Within PBEsol, AgSc$_6$Zr$_2$ (P-62m, no. 189) is found to have an electronic density of states near the Fermi level (within about 0.2 eV) of 1.174 states/eV per atom, a Hill shear modulus of 34.15 GPa, a polycrystalline Young's modulus (Hill) of 88.44 GPa, an elastic constant C$_{11}$ of 119.3 GPa, an elastic constant C$_{12}$ of 53.68 GPa and an elastic constant C$_{13}$ of 45.79 GPa.
Neutral antisite Cu on the Ag sublattice ($\mathrm{Cu_{Ag}}$) in AgCuZn$_2$ (I-4m2, no. 119) (cell size N$_{atoms}$ = 36) was studied in r2SCAN+D4, where its electronic density of states near the Fermi level (within about 0.4 eV) equals 0.206 states/eV per atom.
Substitutional Co on the Cu site ($\mathrm{Co_{Cu}}$) in Be$_2$CuGaSe$_4$ (I-42m, no. 121) (1/4 substitution) was studied in MS-PBEl, where its total spin moment per cell equals 1.998 Bohr magnetons and its largest local spin magnetic moment μ$_{spin}$ equals 1.812 Bohr magnetons.
A neutral Mo interstitial in Mo2S3Se (P-6m2) (36-atom cell) was studied in r2SCAN+rVV10, where its largest atomic shift in the host crystal equals 0.210 angstrom.
Within mTASK, PtSiSm (I4$_1$md, no. 109) is found to have an electronic density of states near the Fermi level (within about 0.2 eV) of 1.233 states/eV per atom, a spin polarization P close to the Fermi level of 66.07 % and a largest local spin magnetic moment μ$_{spin}$ of 5.326 Bohr magnetons.
MgCd2ZnO4 (C2/m) was studied in r2SCAN, where its cell parameter a equals 10.64 angstrom, its cell length b equals 3.148 angstrom, its c-axis lattice parameter equals 5.451 angstrom, its ρ$_{calc}$ equals 6.985 g/cm3, its nearest-neighbor distance averaged over all atoms equals 2.193 angstrom and its lattice parameter β (conventional cell) equals 99.79 degrees.
Be$_{15}$Cu$_{16}$Fe (Fm-3m, no. 225) was studied in r2SCAN, where its cell parameter a equals 10.77 angstrom.
Within HISS, the ordered Cd$_{0.6}$Zn$_{0.4}$S$_{0.6}$Se$_{0.4}$ (100) surface (Imm2, no. 44) (slab thickness = 4.0 Å) (remark: doubtful: it includes the strain energy of another functional's geometry) is found to have a surface energy γ of 0.3 J m-2.